DFT results

With OFR2, we obtain for Sb6SeS5 [P1, #1] (remark: doubtful: it includes the strain energy of another functional's geometry) a mixing energy relative to SbSe and SbS in the Imm2 structure of 2.487 meV atom⁻¹.